Simulation summary

- Sc6Sb2As3Te (space group C2/m), neutral Sc-on-Sb antisite, 36-atom cell, from the pure elements: MACE-MPA-0 (machine-learned potential) E_form 3.31 eV
- Pd2S3 (space group Pmmn): HSE06+D3 computed band gap E_g 1.17 eV